First-principles data

Task: estimate the v2-sregTM result for Co3AgCu3 intermetallic (space group Imm2).
Answer: magnetic moment 0.70 Bohr magnetons per atom

Q: What does optB86b-vdW give for PuOs2Si2 (space group I4/mmm)?
A: The magnetic moment is 0.99 Bohr magnetons per atom.

Task: estimate the BEEF-vdW result for Co5Cu2Al7 intermetallic (space group Cmmm).
Answer: magnetic moment 0.09 Bohr magnetons per atom

Q: What does r2SCAN+rVV10 give for Ag5Mn2Sb (silver manganese antimonide) (space group I4mm)?
A: The magnetic moment is 0.00 Bohr magnetons per atom.

Task: estimate the rVV10 result for C4H24Cl2N8NiO8Se4 (space group P-1) (same cell size and shape as C4H24Cl2N8NiO8S4).
Answer: magnetic moment 0.04 Bohr magnetons per atom

Task: estimate the HSEsol result for Al8PtHgGd2Ge4 (space group C2/m).
Answer: magnetic moment 0.89 Bohr magnetons per atom

Task: estimate the DFT-LDA result for MnCoPdAu6 (space group Cm).
Answer: magnetic moment 0.68 Bohr magnetons per atom

Q: What does DFT (PBEsol) give for Ta2RhAuCo2Cd2 (space group P-4m2) (+3% biaxial strain in the (110) plane)?
A: The magnetic moment is 0.12 Bohr magnetons per atom.

Task: estimate the DFT (r2SCAN) result for Sr2Rh4NiSb3 (space group P-4m2).
Answer: magnetic moment 0.11 Bohr magnetons per atom

Q: What does r2SCAN+rVV10 give for Mn5B6 (space group Cmmm) (spins ferromagnetic)?
A: The magnetic moment is 1.03 Bohr magnetons per atom.

Task: estimate the MN15-L result for NbMoPt6 intermetallic (space group P4/mmm).
Answer: magnetic moment 0.40 Bohr magnetons per atom

Q: What does DFT (PBEsol) give for Ag8Co intermetallic (space group I4/mmm) (remark: not the ground state)?
A: The magnetic moment is 0.19 Bohr magnetons per atom.